Formula & Space group & Functional & CBM effective mass [m0] \\
\hline
Ca2BrClF2 & P4mm & r2SCAN+rVV10 & 0.68 \\
CH$_{6}$N$_{8}$O$_{5}$ & P2$_{1}$/m, #11 & r2SCAN+rVV10 & 27.00 \\
Al$_{7}$Te$_{10}$ & R32, #155 & r2SCAN+rVV10 & 0.96 \\
CuAl$_{2}$Cr$_{3}$Se$_{8}$ & R3m, #160 & r2SCAN & 0.98 \\
InCrWO$_{6}$ & P$\bar{3}$1c, #163 & r2SCAN+U & 1.20 \\
C$_{5}$H$_{12}$Br$_{3}$Cu$_{2}$N & P$\bar{1}$, #2 & r2SCAN+rVV10 & 0.72 \\
Ca$_{2}$Co$_{2}$O$_{5}$ & P2/c, #13 & r2SCAN+U & 5.20 \\
Na2Ba(SeO3)2 & P-1 & r2SCAN & 1.50 \\
ThVO$_{4}$Br & C2/m, #12 & r2SCAN & 5.40 \\
Rb2BaMgF6 & P21/c & r2SCAN & 0.50 \\
K3Hg2CdF9 & P-3m1 & r2SCAN & 0.44 \\
La$_{6}$TeO$_{12}$ & R$\bar{3}$, #148 & r2SCAN & 1.20 \\
CaCo$_{2}$(P$_{2}$O$_{7}$)$_{2}$ & P1, #1 & r2SCAN+U & 31.00 \\
SrCaSn & P2$_{1}$/m, #11 & r2SCAN & 0.26 \\
Ba$_{2}$PbTe$_{3}$ & Immm, #71 & r2SCAN+rVV10 & 0.21 \\
TcP$_{3}$ & Pnma, #62 & r2SCAN & 1.00 \\
Sr2CmNbO6 & P21/c & r2SCAN & 1.20 \\
NaLiZrSe$_{3}$ & P2$_{1}$/m, #11 & r2SCAN & 1.20 \\
GdMn2O5 & Pbam & r2SCAN+U & 4.70 \\
CsTbGeBr$_{6}$ & P312, #149 & r2SCAN+rVV10 & 1.80 \\
Fr$_{2}$LuAgBr$_{6}$ & Fm$\bar{3}$m, #225 & r2SCAN+rVV10 & 0.29 \\
RbRuH2Cl8 & P-1 & r2SCAN+rVV10 & 27.00 \\
SrCaPb & Pnma, #62 & r2SCAN & 0.26 \\
LiTlHgS2 & C2/m & r2SCAN+rVV10 & 0.39 \\